formula & system & functional & remark & activation barrier [eV] & reverse barrier (from the adsorbed products) [eV] & overall barrier (largest rise from any state to a later one, desorption included) [eV] \\
\hline
OH-terminated amorphous SiO₂ (4.1 OH/nm²) & reaction O-H* + O-TaCl4* → (O)2TaCl3* + HCl (later ligand exchange; following O-H* + TaCl5 → O-TaCl4* + HCl; the grafted Ta is bonded to one O and one OH of the surface), 1.45 nm² cell & RPBE//r²SCAN+rVV10 & r2SCAN+rVV10 missed its lab check on barriers; a higher saddle may lie on the way; one patch of a glass that a learned potential made; the saddle may be that of another motion & 0.35 & 0.11 & 0.35 \\